Task: estimate the r2SCAN result for the Zr-Ti-Sn compound Zr2TiSn [#123].
Answer: elastic modulus c11 124 GPa, elastic modulus c12 86.4 GPa, elastic modulus c13 88.9 GPa, elastic modulus c33 116 GPa, elastic modulus c44 80.1 GPa and elastic modulus c66 48.6 GPa